We ran HSE06 on r2SCAN geometries on a Zn atom (bonded to 4 O; to 5 O without the defect; 3.56 Å from the defect) at an O vacancy holding two H (charge +2; as one H on metal and a hydroxyl; the missing O was bonded to 2 In and 1 Ga; nearest metals Ga at 1.9 Å, In at 2.0 Å, In at 2.3 Å, Ga at 3.3 Å and Zn at 3.6 Å) in amorphous InGaZnO4 (cooled at 3 K/ps) (remark: such values missed their lab check; a learned potential made the glass) and found that its quadrupole coupling C_Q of ⁶⁷Zn is -27.2 MHz.
We ran r2SCAN on a Zn atom (bonded to 4 O; 3.19 Å from the defect) at an O vacancy holding two H (charge +2; as one H on metal and a hydroxyl; the missing O was bonded to 4 In and 1 Zn; nearest metals Zn at 2.0 Å, In at 2.3 Å, In at 2.6 Å, In at 2.7 Å and In at 2.8 Å) in amorphous In-Zn oxide (In:Zn = 5:1) (remark: such values missed their lab check; a learned potential made the glass) and found that its quadrupole coupling C_Q of ⁶⁷Zn is -22.5 MHz and its field-gradient asymmetry η is 0.70.
We ran HSE06 on r2SCAN geometries on a Zn atom (bonded to 4 O; 3.91 Å from the defect) at an O vacancy holding two H (charge +2; as one H on metal and a hydroxyl; the missing O was bonded to 2 In and 2 Ga; nearest metals Ga at 1.8 Å, Ga at 2.2 Å, In at 2.4 Å, In at 2.5 Å and Zn at 3.5 Å) in amorphous In-Ga-Zn oxide (In:Ga:Zn = 4:2:3) (remark: such values missed their lab check; a learned potential made the glass) and found that its quadrupole coupling C_Q of ⁶⁷Zn is 6.1 MHz.
When a Zn atom (bonded to 4 O; 3.34 Å from the defect) at an O vacancy holding one H (charge -1; as H on metal; the missing O was bonded to 1 In, 2 Ga and 1 Zn; nearest metals Ga at 1.3 Å, In at 1.7 Å, Zn at 2.7 Å, Ga at 3.1 Å and Zn at 3.3 Å) in amorphous In-Ga-Zn oxide (In:Ga:Zn = 2:1:3) is calculated with r2SCAN (remark: such values missed their lab check; a learned potential made the glass; metals trap two of the electrons, and in HSE06 such forms are almost never as stable as charge +1), the quadrupole coupling C_Q of ⁶⁷Zn is 16.0 MHz and the field-gradient asymmetry η is 0.68.